Simulation summary

## Ta5V5Ge6 in Amm2, Sn substituting for Ge (site 2 of 4), 1 in 12
r2SCAN results
substitution energy: 1.65 eV